Computed values

According to r²SCAN+rVV10, W(CO)6 adsorbed on fluorinated rutile SnO2(110), with 4.7 terminal F and 4.7 bridging F per nm² (coverage 0.78 per nm², intact) (remark: the gap nearly closes, so it's sensitive to the cell and method) has a smallest interatomic distance between non-bonded adsorbate O and surface Sn atoms of 3.47 angstrom and a largest-magnitude change in W-C bond length on adsorption (signed) of 0.017 angstrom.